[LAK on r²SCAN geometries] amorphous InGaZnO4 (cooled at 270 K/ps), O atom (bonded to 1 In and 3 Zn; 2.66 Å from the defect) at an O vacancy holding two H (charge 0; as two H on metals; the missing O was bonded to 2 In and 1 Ga; nearest metals Ga at 1.8 Å, In at 2.3 Å, Zn at 2.8 Å, In at 2.9 Å and Zn at 3.5 Å) (remark: such values missed their lab check; a learned potential made the glass; includes a lasting rearrangement of the glass): oxygen-17 quadrupolar coupling C_Q = 2.12 MHz
[LAK on r²SCAN geometries] amorphous In-Ga-Zn oxide (In:Ga:Zn = 4:1:1), O atom (bonded to 3 In and 1 Ga; 3.65 Å from the defect) at an O vacancy holding one H (charge -1; as H on metal; the missing O was bonded to 4 In; nearest metals Ga at 1.7 Å, In at 1.7 Å, In at 1.8 Å, In at 3.2 Å and Zn at 3.6 Å) (remark: such values missed their lab check; a learned potential made the glass; it may ionize in a larger cell; metals trap two of the electrons, and in HSE06 such forms are almost never as stable as charge +1): oxygen-17 quadrupolar coupling C_Q = 2.37 MHz
[LAK on r²SCAN geometries] amorphous In-Ga-Zn oxide (In:Ga:Zn = 5:1:6), O atom (bonded to 1 In, 1 Ga and 2 Zn at 1.92 to 2.18 Å), defect-free, quenched sample 3 (remark: such values missed their lab check; a learned potential made the glass): oxygen-17 quadrupolar coupling C_Q = 1.20 MHz
[HSE06 on r²SCAN geometries] amorphous In-Ga-Zn oxide (In:Ga:Zn = 4:2:3), O atom (bonded to 2 In and 1 Ga; 3.39 Å from the defect) at an O vacancy holding two H (charge +2; as one H on metal and a hydroxyl; the missing O was bonded to 3 In; nearest metals In at 2.1 Å, In at 2.5 Å, Zn at 2.8 Å, In at 2.9 Å and Zn at 3.4 Å) (remark: such values missed their lab check; a learned potential made the glass): oxygen-17 quadrupolar coupling C_Q = 3.85 MHz